Al at the Σ3 (110) twist grain boundary in bcc Mo, one solute atom per 0.84 nm² by PBEsol (remark: only its sign in r2SCAN was checked against measurements) => Δ(2γ_int) per solute atom in the Rice-Wang model, solute at its most stable site on either fracture surface (negative = embrittling) -0.84 eV
zinc at the Σ3 (112)[1-10] symmetric tilt grain boundary in fcc copper, 0.63 nm² per solute atom by RPBE (remark: only its sign in r2SCAN was checked against measurements) => Rice-Wang embrittlement energy per solute atom, signed negative for embrittlers and positive for cohesion enhancers, solute not redistributed after cleavage -0.15 eV
S substituting for Al at the coincidence interface of NiAl(110) with Ta-terminated WC-type TaN(0001), 1.51 nm² of interface per solute atom, surface cell ratio 13:20, relative rotation 16.1°, residual TaN strain 1.5% / -0.6% by PBEsol (remark: the same calculation in r2SCAN missed its lab check; an idealized interface, with no sites tried inside the TaN; the conductor would break within itself first) => Rice-Wang strengthening energy per solute atom (positive = strengthening, negative = embrittling), solute remaining on the TaN surface -1.68 eV
interstitial C at the Σ9 (221)[1-10] symmetric tilt grain boundary in fluorite CoSi2, 1.27 nm² per solute atom by PBEsol (remark: not checked against measurements) => Δ(2γ_int) per solute atom in the Rice-Wang model, solute at its most stable site on either fracture surface (negative = embrittling) -0.85 eV